We ran HISS on an O vacancy decorated with 2 H near the interface of amorphous SiO2 on amorphous InGaZnO4 (model no. 2) (1.2 Å into the amorphous InGaZnO4 from interface 1) (remark: one site in one model; the passivant doesn't stay bonded at the defect; the defect moves or rebonds away from this site; an unsure charge correction; not checked against measurements) and found that its total energy gain from adding 2 free H atoms, with the Fermi level at the bottom of the conduction band of amorphous InGaZnO4 is 4.85 eV.